Calculated properties

| Formula | Case | Method | Remark | Formation energy at +1% strain under [100] uniaxial stress relative to the unstrained crystal, charge state -1, energetically most favourable orientation, Fermi level at the valence band maximum [meV] |
|---|---|---|---|---|
| rhombohedral perovskite LaAlO₃ | substitutional Sn on the Al site (Sn_Al), charge-state-specific ground-state geometry | DFT-HSE06 | rough, as the host's stress is far from linear; it may have changed its form; a charge isn't stable at this strain; not checked against measurements | -316 |